Calculated properties

| Compound | Case | Theory | Remark | Result |
|---|---|---|---|---|
| gas-phase reaction Ir(C5Me5)(chd) → Ir(C5Me5) + chd | chd: 1,3-cyclohexadiene | r2SCAN-D4//PBE0-D3(BJ) | not checked against measurements | BDE at 298 K 439.0 kJ mol⁻¹ |
| gaseous SbH2(NH2) | - | PBE0-D3(BJ) | - | smallest Sb-H interatomic distance, central atom to ligand 1.711 angstrom; maximum Sb-H distance between the central atom and its ligands 1.724 angstrom; coordination bond length Sb-N, central atom to ligand 2.038 angstrom; partial charge on the central Sb from IAO population analysis 0.59 e; net atomic charge of the central antimony atom by Bader partitioning 1.20 e |
| bare W(110) surface | reaction [C5H14NSi]* + Zr(NMe2)4 → NMe2* + [C5H14NSi]Zr(NMe2)3* (Zr(NMe2)4 = tetrakis(dimethylamido)zirconium) at a full inhibitor layer of (dimethylamino)trimethylsilane (bound by SiMe3(NMe2) → SiC5H14N* + ½ H2; 2.0 per nm²), 1.48 nm² cell | r2SCAN+rVV10 | - | reacting Zr-N distance at the transition state (shorter of two) 2.56 angstrom; reacting Zr-N distance at the transition state (longer of two) 2.99 angstrom; TS bond length of the reacting N–W pair 2.20 angstrom |
| T-phase (P4mm) PbTiO3 (001) layer between two grounded Pt (001) contacts | 17 cation planes thick, ending in TiO2, fcc Pt strained to fit the film, abrupt single-domain model, with Sn in place of all the outermost cations at its top interface | PBEsol on r2SCAN+rVV10 geometries | not checked against measurements; carriers spilled into the film in r2SCAN+rVV10, so barriers and fields reflect a pinned band edge, not the interface | change in mean electron barrier of both interfaces on polarization reversal (P_up − P_down) 1.07 eV |
| an isolated pair of neutral Y and Ta atoms | lowest electronic state found, head-on collision, by centre-of-mass energy | scalar-relativistic r2SCAN | not checked against measurements; lacks spin-orbit coupling, which matters here | minimum interatomic separation R_min in a collision at 1 eV 1.883 angstrom; minimum interatomic separation R_min in a collision at 3 eV 1.798 angstrom; minimum interatomic separation R_min in a collision at 10 eV 1.632 angstrom; minimum interatomic separation R_min in a collision at 30 eV 1.431 angstrom; minimum interatomic separation R_min in a collision at 100 eV 1.171 angstrom |
| the reaction Ru(tmm)* + O* → Ru* + CH2C(CH2)CH2O* on Ru(10-15) | tmm: trimethylenemethane | RPBE//rev-vdW-DF2 | this method puts whole depositions too far uphill | ΔE of reaction with adsorbates at infinite separation 1.14 eV |
| AlI* → Al* + I* step on the (110) surface of CoAl with mixed Al/Co termination | - | harmonic transition-state theory on r2SCAN+rVV10//rev-vdW-DF2 | the same calculation in rev-vdW-DF2 missed its lab check on barriers; an earlier saddle may be higher; the slab's lower magnetic state isn't used | log10(k_f/s⁻¹) at 200 °C 7.0; log10(k_f/s⁻¹) at 300 °C 7.9; log10(k_f/s⁻¹) at 400 °C 8.6; log10(k_rev/s⁻¹) at 300 °C, per site at unit coverages 6.5; log10 of the reactive sticking probability at 300 °C 0.0 |
| amorphous indium-gallium oxide (1:2 In:Ga) | O atom (bonded to 1 In and 3 Ga; 3.16 Å from the defect) at an O vacancy (charge 0; the missing O was bonded to 1 In and 2 Ga; nearest metals Ga at 1.6 Å, Ga at 1.7 Å, In at 2.2 Å, In at 3.3 Å and Ga at 3.5 Å) | HSE06 on r2SCAN geometries | such values missed their lab check; a learned potential made the glass | ¹⁷O quadrupolar coupling constant C_Q 2.13 MHz |